tetragonal MnPd7P2(116) surface in I4/mmm by DFT-r2SCAN -> WF 4.81 eV
olivine Lu2ZnS4 by DFT-r2SCAN -> mass density 5.68 g/cm^3, formation energy with respect to competing phases 12 meV/atom, energy of cohesion 5.06 eV per atom